DFT results

[r²SCAN] amorphous In-Ga-Zn oxide (In:Ga:Zn = 3:2:1), O atom (neighbours Ga at 1.88 Å (which has 4 O), Ga at 1.95 Å (5 O), In at 2.18 Å (6 O), Zn at 2.22 Å (5 O); 3.56 Å from the defect) at interstitial H (charge -1; as H on metal; nearest metals Ga at 1.6 Å, Zn at 1.8 Å, Ga at 2.9 Å, Ga at 3.2 Å and In at 3.4 Å) (remark: not checked against measurements; a learned potential made the glass; usually not the lowest form at this charge; without the cell's charged background, about 0.2 eV higher per unit of positive charge; with the core hole its sign may differ): initial-state O 1s binding-energy shift (relative to its element's mean in the defect-free film) = 0.19 eV, initial-state O 1s binding-energy shift (relative to the same atom without the defect) = -0.26 eV
[r²SCAN] amorphous oxide of Ga and Zn in the atomic ratio 1:2, O atom (bonded to 1 Ga and 3 Zn; 3.64 Å from the defect) at an O vacancy (charge 0; the missing O was bonded to 1 Ga and 3 Zn; nearest metals Zn at 1.4 Å, Zn at 1.8 Å, Zn at 1.8 Å, Ga at 3.2 Å and Zn at 3.2 Å) (remark: not checked against measurements; a learned potential made the glass; includes a lasting rearrangement of the glass; with the core hole its sign may differ): initial-state O 1s binding-energy shift (relative to its element's mean in the defect-free film) = 0.36 eV, initial-state O 1s binding-energy shift (relative to the same atom without the defect) = 0.08 eV
[r²SCAN] amorphous In-Ga-Zn oxide (In:Ga:Zn = 1:3:6), O atom (neighbours Ga at 1.81 Å (which has 3 O), Ga at 1.88 Å (4 O), Zn at 1.98 Å (4 O); 2.61 Å from the defect) at an O vacancy holding two H (charge 0; as two H on metals; the missing O was bonded to 2 Ga and 1 Zn; nearest metals Ga at 1.8 Å, Ga at 1.9 Å, Zn at 2.5 Å, Ga at 2.6 Å and Zn at 3.2 Å) (remark: not checked against measurements; a learned potential made the glass; with the core hole its sign may differ): initial-state O 1s binding-energy shift (relative to its element's mean in the defect-free film) = 0.11 eV, initial-state O 1s binding-energy shift (relative to the same atom without the defect) = 0.29 eV
[r²SCAN] amorphous In-Ga oxide (In:Ga = 1:2), O atom (bonded to 1 In and 2 Ga; 3.56 Å from the defect) at an O vacancy (charge 0; the missing O was bonded to 1 In and 2 Ga; nearest metals Ga at 1.2 Å, In at 2.2 Å, Ga at 2.6 Å, Ga at 2.8 Å and Ga at 3.5 Å) (remark: not checked against measurements; a learned potential made the glass; with the core hole its sign may differ): initial-state O 1s binding-energy shift (relative to its element's mean in the defect-free film) = -0.50 eV, initial-state O 1s binding-energy shift (relative to the same atom without the defect) = -0.01 eV
[r²SCAN] amorphous oxide of Ga and Zn in the atomic ratio 1:5, O atom (bonded to 1 Ga and 3 Zn; 3.39 Å from the defect) at interstitial H (charge -1; as a hydroxyl; nearest metals Ga at 2.3 Å, Zn at 2.6 Å, Zn at 2.7 Å, Ga at 2.7 Å and Ga at 3.4 Å) (remark: not checked against measurements; a learned potential made the glass; metals trap two of the electrons, and in HSE06 such forms are almost never as stable as charge +1; without the cell's charged background, about 0.2 eV higher per unit of positive charge; with the core hole its sign may differ): initial-state O 1s binding-energy shift (relative to its element's mean in the defect-free film) = -0.14 eV, initial-state O 1s binding-energy shift (relative to the same atom without the defect) = -0.36 eV
[r²SCAN] amorphous In-Zn oxide (In:Zn = 5:1), O atom (bonded to 3 In; 3.96 Å from the defect) at interstitial H (charge +1; as a hydroxyl; nearest metals In at 2.6 Å, In at 2.6 Å, In at 2.6 Å, In at 2.8 Å and In at 3.4 Å) (remark: not checked against measurements; a learned potential made the glass; without the cell's charged background, about 0.2 eV higher per unit of positive charge; with the core hole its sign may differ): initial-state O 1s binding-energy shift (relative to its element's mean in the defect-free film) = -0.27 eV, initial-state O 1s binding-energy shift (relative to the same atom without the defect) = 0.24 eV
[r²SCAN] amorphous In-Ga-Zn oxide (In:Ga:Zn = 1:4:1), O atom (bonded to 1 In and 2 Ga; 2.95 Å from the defect) at an O vacancy holding one H (charge -1; as H on metal; the missing O was bonded to 1 In, 2 Ga and 1 Zn; nearest metals Ga at 1.7 Å, Zn at 2.1 Å, In at 2.3 Å, Ga at 2.6 Å and Ga at 3.4 Å) (remark: not checked against measurements; a learned potential made the glass; metals trap two of the electrons, and in HSE06 such forms are almost never as stable as charge +1; includes a lasting rearrangement of the glass; without the cell's charged background, about 0.2 eV higher per unit of positive charge; with the core hole its sign may differ): initial-state O 1s binding-energy shift (relative to its element's mean in the defect-free film) = -0.01 eV, initial-state O 1s binding-energy shift (relative to the same atom without the defect) = -0.05 eV
[r²SCAN] amorphous oxide of In and Ga in the atomic ratio 2:1, O atom (bonded to 1 In and 2 Ga; 3.04 Å from the defect) at an O vacancy holding one H (charge -1; as H on metal; the missing O was bonded to 1 In and 2 Ga; nearest metals Ga at 1.8 Å, Ga at 2.0 Å, In at 2.4 Å, Ga at 2.8 Å and In at 3.1 Å) (remark: not checked against measurements; a learned potential made the glass; it may ionize in a larger cell; metals trap two of the electrons, and in HSE06 such forms are almost never as stable as charge +1; without the cell's charged background, about 0.2 eV higher per unit of positive charge; with the core hole its sign may differ): initial-state O 1s binding-energy shift (relative to its element's mean in the defect-free film) = -0.30 eV, initial-state O 1s binding-energy shift (relative to the same atom without the defect) = -0.03 eV
[r²SCAN] amorphous oxide of Ga and Zn in the atomic ratio 2:1, O atom (bonded to 2 Ga and 1 Zn; 3.65 Å from the defect) at interstitial H (charge -1; as H on metal; nearest metals Zn at 1.6 Å, Zn at 1.7 Å, Zn at 2.8 Å, Ga at 3.0 Å and Zn at 3.1 Å) (remark: not checked against measurements; a learned potential made the glass; usually not the lowest form at this charge; without the cell's charged background, about 0.2 eV higher per unit of positive charge; with the core hole its sign may differ): initial-state O 1s binding-energy shift (relative to its element's mean in the defect-free film) = 0.44 eV, initial-state O 1s binding-energy shift (relative to the same atom without the defect) = 0.09 eV
[r²SCAN] amorphous oxide of Ga and Zn in the atomic ratio 1:1, O atom (bonded to 2 Ga and 2 Zn; 3.29 Å from the defect) at an O vacancy (charge 0; the missing O was bonded to 2 Ga and 1 Zn; nearest metals Ga at 1.4 Å, Zn at 1.8 Å, Ga at 2.0 Å, Zn at 3.1 Å and Zn at 3.2 Å) (remark: not checked against measurements; a learned potential made the glass; with the core hole its sign may differ): initial-state O 1s binding-energy shift (relative to its element's mean in the defect-free film) = 0.38 eV, initial-state O 1s binding-energy shift (relative to the same atom without the defect) = -0.11 eV
[r²SCAN] amorphous In-Ga oxide (In:Ga = 1:5), O atom (bonded to 3 Ga; 3.19 Å from the defect) at an O vacancy (charge +2; the missing O was bonded to 1 In and 2 Ga; nearest metals Ga at 2.5 Å, In at 2.7 Å, In at 3.4 Å, Ga at 3.6 Å and Ga at 3.7 Å) (remark: not checked against measurements; a learned potential made the glass; includes a lasting rearrangement of the glass; without the cell's charged background, about 0.2 eV higher per unit of positive charge; with the core hole its sign may differ): initial-state O 1s binding-energy shift (relative to its element's mean in the defect-free film) = -0.51 eV, initial-state O 1s binding-energy shift (relative to the same atom without the defect) = -0.46 eV
[r²SCAN] amorphous oxide of In and Zn in the atomic ratio 1:5, O atom (bonded to 4 Zn; 3.84 Å from the defect) at an O vacancy holding one H (charge +1; as H on metal; the missing O was bonded to 2 In and 2 Zn; nearest metals Zn at 2.0 Å, In at 2.2 Å, Zn at 2.3 Å, In at 2.4 Å and In at 2.8 Å) (remark: not checked against measurements; a learned potential made the glass; without the cell's charged background, about 0.2 eV higher per unit of positive charge; with the core hole its sign may differ): initial-state O 1s binding-energy shift (relative to its element's mean in the defect-free film) = 0.14 eV, initial-state O 1s binding-energy shift (relative to the same atom without the defect) = 0.04 eV
[r²SCAN] a-InGaZnO (In:Ga:Zn = 2:3:1), O atom (bonded to 2 In and 2 Ga; 2.63 Å from the defect) at an O vacancy with one H 2.1 Å away (charge -1; as H on metal; the missing O was bonded to 1 In and 2 Ga; the metals nearest to the vacant site are Ga at 1.6 Å, Ga at 1.6 Å, In at 2.3 Å, Ga at 3.5 Å and Ga at 3.8 Å) (remark: not checked against measurements; a learned potential made the glass; metals trap two of the electrons, and in HSE06 such forms are almost never as stable as charge +1; without the cell's charged background, about 0.2 eV higher per unit of positive charge; with the core hole its sign may differ): initial-state O 1s binding-energy shift (relative to its element's mean in the defect-free film) = 0.21 eV, initial-state O 1s binding-energy shift (relative to the same atom without the defect) = -0.24 eV
[r²SCAN] amorphous oxide of In and Zn in the atomic ratio 2:1, O atom (bonded to 2 In and 2 Zn; 3.13 Å from the defect) at an O vacancy holding two H (charge 0; as two H on metals; the missing O was bonded to 4 In; nearest metals In at 1.9 Å, In at 2.1 Å, In at 2.4 Å, In at 2.6 Å and In at 3.4 Å) (remark: not checked against measurements; a learned potential made the glass; with the core hole its sign may differ): initial-state O 1s binding-energy shift (relative to its element's mean in the defect-free film) = -0.34 eV, initial-state O 1s binding-energy shift (relative to the same atom without the defect) = 0.03 eV
[r²SCAN] amorphous In-Ga oxide (In:Ga = 3:1), O atom (bonded to 2 In and 1 Ga; to 1 In and 2 Ga without the defect; 2.62 Å from the defect) at interstitial H (charge -1; as a hydroxyl; nearest metals In at 2.6 Å, In at 2.6 Å, In at 2.7 Å, In at 2.7 Å and In at 3.1 Å) (remark: not checked against measurements; a learned potential made the glass; metals trap two of the electrons, and in HSE06 such forms are almost never as stable as charge +1; includes a lasting rearrangement of the glass; without the cell's charged background, about 0.2 eV higher per unit of positive charge; with the core hole its sign may differ): initial-state O 1s binding-energy shift (relative to its element's mean in the defect-free film) = -0.29 eV, initial-state O 1s binding-energy shift (relative to the same atom without the defect) = -0.35 eV
[r²SCAN] amorphous oxide of In and Zn in the atomic ratio 1:3, O atom (bonded to 2 In and 2 Zn; 2.66 Å from the defect) at an O vacancy with one H 3.4 Å away (charge -1; as H on metal; the missing O was bonded to 4 Zn; the metals nearest to the vacant site are In at 1.8 Å, Zn at 1.9 Å, Zn at 1.9 Å, Zn at 2.7 Å and Zn at 3.1 Å) (remark: not checked against measurements; a learned potential made the glass; it may ionize in a larger cell; metals trap two of the electrons, and in HSE06 such forms are almost never as stable as charge +1; without the cell's charged background, about 0.2 eV higher per unit of positive charge; with the core hole its sign may differ): initial-state O 1s binding-energy shift (relative to its element's mean in the defect-free film) = 0.23 eV, initial-state O 1s binding-energy shift (relative to the same atom without the defect) = 0.27 eV
[r²SCAN] amorphous In-Ga-Zn oxide (In:Ga:Zn = 2:1:3), O atom (bonded to 1 In, 2 Ga and 1 Zn; 3.52 Å from the defect) at an O vacancy holding one H (charge +1; as H on metal; the missing O was bonded to 1 In, 1 Ga and 2 Zn; nearest metals Zn at 1.8 Å, Zn at 1.9 Å, In at 2.2 Å, Ga at 2.3 Å and Zn at 3.4 Å) (remark: not checked against measurements; a learned potential made the glass; without the cell's charged background, about 0.2 eV higher per unit of positive charge; with the core hole its sign may differ): initial-state O 1s binding-energy shift (relative to its element's mean in the defect-free film) = 0.96 eV, initial-state O 1s binding-energy shift (relative to the same atom without the defect) = 0.28 eV
[r²SCAN] amorphous oxide of Ga and Zn in the atomic ratio 5:1, O atom (bonded to 3 Ga; to 2 Ga and 1 Zn without the defect; 2.59 Å from the defect) at interstitial H (charge -1; as H on metal; nearest metals Ga at 1.6 Å, Zn at 2.0 Å, Ga at 3.1 Å, Zn at 3.1 Å and Zn at 3.2 Å) (remark: not checked against measurements; a learned potential made the glass; usually not the lowest form at this charge; includes a lasting rearrangement of the glass; without the cell's charged background, about 0.2 eV higher per unit of positive charge; with the core hole its sign may differ): initial-state O 1s binding-energy shift (relative to its element's mean in the defect-free film) = -0.53 eV, initial-state O 1s binding-energy shift (relative to the same atom without the defect) = -0.43 eV
[r²SCAN] amorphous InGaZnO4 of low density (5.24 g/cm³), O atom (bonded to 1 In, 1 Ga and 1 Zn; 2.62 Å from the defect) at an O vacancy with one H 2.8 Å away (charge -1; as H on metal; the missing O was bonded to 2 Ga and 2 Zn; the metals nearest to the vacant site are Ga at 1.5 Å, Ga at 1.6 Å, Zn at 2.5 Å, Zn at 2.8 Å and Ga at 3.6 Å) (remark: not checked against measurements; a learned potential made the glass; metals trap two of the electrons, and in HSE06 such forms are almost never as stable as charge +1; without the cell's charged background, about 0.2 eV higher per unit of positive charge; with the core hole its sign may differ): initial-state O 1s binding-energy shift (relative to its element's mean in the defect-free film) = -0.01 eV, initial-state O 1s binding-energy shift (relative to the same atom without the defect) = -0.08 eV
[r²SCAN] Ga2O3 (amorphous), O atom (bonded to 3 Ga; 3.76 Å from the defect) (the higher in shift of 2 such) at interstitial H (charge -1; as a hydroxyl; nearest metals Ga at 2.3 Å, Ga at 2.3 Å, Ga at 2.4 Å, Ga at 2.5 Å and Ga at 2.9 Å) (remark: not checked against measurements; a learned potential made the glass; metals trap two of the electrons; includes a lasting rearrangement of the glass; without the cell's charged background, about 0.2 eV higher per unit of positive charge; with the core hole its sign may differ): initial-state O 1s binding-energy shift (relative to its element's mean in the defect-free film) = 0.19 eV, initial-state O 1s binding-energy shift (relative to the same atom without the defect) = 0.15 eV
[r²SCAN] amorphous In-Zn oxide (In:Zn = 1:1), O atom (bonded to 4 In; 3.78 Å from the defect) at interstitial H (charge -1; as a hydroxyl; nearest metals In at 2.5 Å, In at 2.7 Å, In at 2.8 Å, In at 2.8 Å and In at 3.1 Å) (remark: not checked against measurements; a learned potential made the glass; it may ionize in a larger cell; metals trap two of the electrons, and in HSE06 such forms are almost never as stable as charge +1; without the cell's charged background, about 0.2 eV higher per unit of positive charge; with the core hole its sign may differ): initial-state O 1s binding-energy shift (relative to its element's mean in the defect-free film) = 0.26 eV, initial-state O 1s binding-energy shift (relative to the same atom without the defect) = 0.01 eV
[r²SCAN] a-InGaZnO (In:Ga:Zn = 1:1:4), O atom (bonded to 1 In, 1 Ga and 1 Zn; 3.84 Å from the defect) at an O vacancy with one H 2.1 Å away (charge -1; as H on metal; the missing O was bonded to 1 Ga and 2 Zn; the metals nearest to the vacant site are Ga at 1.5 Å, Zn at 1.6 Å, Zn at 1.9 Å, Ga at 3.3 Å and Zn at 3.4 Å) (remark: not checked against measurements; a learned potential made the glass; it may ionize in a larger cell; metals trap two of the electrons, and in HSE06 such forms are almost never as stable as charge +1; without the cell's charged background, about 0.2 eV higher per unit of positive charge; with the core hole its sign may differ): initial-state O 1s binding-energy shift (relative to its element's mean in the defect-free film) = -0.27 eV, initial-state O 1s binding-energy shift (relative to the same atom without the defect) = -0.06 eV